formula & space group & case & functional & result \\
\hline
MgCuAl & I4mm & - & PBEsol & bulk resistivity × MFP, directional mean 9.138 10⁻¹⁶ Ω m²; ab-plane ρ × λ 9.510 10⁻¹⁶ Ω m²; product of resistivity and electron mean free path along the c direction 8.476 10⁻¹⁶ Ω m²; Poisson's ratio (Hill) 0.325; longitudinal sound velocity v$_l$ (polycrystalline) 5.363 km/s; aggregate shear-wave velocity V$_S$ 2.730 km/s \\
WVSiGe & Pmm2 & - & PET-OMAD-S (machine-learned potential) & lowest q = 0 optical phonon frequency ν$_{opt}$ (minus sign if imaginary) 100.4 cm^-1 \\
ordered Cs$_{0.25}$Rb$_{0.75}$HSe & P1 & under uniaxial strain of -3% in the [100] direction, other dimensions fixed & DD-RSH-CAM & calculated bandgap energy 5.22 eV \\
ordered Mg$_{0.5}$Cd$_{0.5}$Te & R3m & - & r2SCAN0 & calculated minimum direct band gap 3.123 eV \\
Zr$_4$IrGa & I422 & - & PBEsol & formation energy -0.56 eV atom⁻¹ \\
Zr$_3$GeO$_8$ & I-42m & (110) plane strained biaxially by +2% & r2SCAN+D3(BJ)-ATM & average ε$_∞$ 4.783; zero-frequency electronic refractive index (directional average) 2.187 \\
Cd2Zn3S2Te3 & R3m & +1.6% biaxial strain in the (0001) plane & r2SCAN & lowest q = 0 optical phonon frequency ν$_{opt}$ (minus sign if imaginary) 25.67 cm^-1 \\
ordered Cs$_{0.5}$Rb$_{0.5}$AuH$_3$ & I-4m2 & - & r2SCAN+D3(BJ) & static dielectric constant 7.9 \\